According to SevenNet-0 (machine-learned potential), Y2CuS4 (I4/mmm, tetragonal) has a formation energy of -1.32 eV/atom. According to PET-OMAD-S (machine-learned potential), Ba3Sn2 (P4_32_12, tetragonal) has a formation energy of -0.68 eV/atom. According to PBE, Sn2GePb (P-4m2) has a formation energy of 0.12 eV/atom. At the vdW-DF-C09 level, Cu2AgIn (F-43m) shows a formation energy of 0.09 eV/atom.